First-principles data

1. HfPbS3 (space group R3m): r2SCAN ΔE (vs. Pm-3m phase) -111.9 meV atom⁻¹